First-principles data

formula  symmetry  theory  remark  result
Y3Zn2  Cmmm  hybrid DFT (HSE06)  -  calculated bandgap 0.00 eV
monoclinic SnZnAu2SeTe3  Cm, #8  DFT (PBEsol)  -  density of states within about 0.2 eV of the Fermi energy 0.208 states/eV per atom; Voigt–Reuss–Hill shear modulus 14.57 GPa; VRH-averaged elastic modulus E 40.12 GPa; ν_H 0.376; longitudinal wave velocity of the polycrystalline aggregate 3.170 km/s; polycrystalline shear wave velocity 1.411 km/s
HfRuIr6  P4/mmm  hybrid DFT (HSE06)  -  formation enthalpy -0.41 eV atom⁻¹
tetragonal AgAuPtY  I-4m2, #119  hybrid DFT (HSE06)  without LO-TO splitting  top zone-centre optical mode 188 cm-1